When the reaction [C5H7O2]* + MoO2Cl2 → Cl* + [C5H7O2]MoO2Cl* at a full inhibitor layer of acetylacetone (enol) (bound by Hacac + OH* → C5H7O2* + H2O; 0.7 per nm²) on methyl-terminated amorphous SiO2 with residual OH (2.8 Si-CH3 and 1.4 OH per nm²), a model of SiOCH (1.45 nm² of surface per supercell) is calculated with optB88-vdW//r2SCAN+rVV10 (remark: not checked against measurements; one patch of a glass that a learned potential made; the slab may have a lower form), the adsorbed-product state energy with respect to the isolated reactants is 0.73 eV.

We ran r²SCAN on an In atom (neighbours O at 2.08, 2.09, 2.11, 2.17 and 2.28 Å; H at 2.02 Å; nearest metal Ga at 2.99 Å; 2.02 Å from the defect) at an O vacancy holding two H (charge +1; as two H on metals; the missing O was bonded to 3 In and 1 Zn; nearest metals Zn at 1.7 Å, In at 2.3 Å, In at 2.3 Å, In at 2.5 Å and Zn at 3.0 Å) in amorphous InGaZnO4 (a-InGaZnO4) (remark: a learned potential made the glass; the structure isn't a minimum in HSE06; this form is never the stable one in HSE06) and found that its local s spin magnetization inside the PAW sphere is -0.004 electrons, its p-orbital spin population in the atom's PAW sphere is 0.003 electrons and its l = 2 spin population in the atom's PAW augmentation sphere is 0.011 electrons.